Simulation summary

Compound  Symmetry  Case  Theory  Work function [eV]
Sc4Ge2AsSe  No. 166  (01-18) slab  r2SCAN meta-GGA  4.44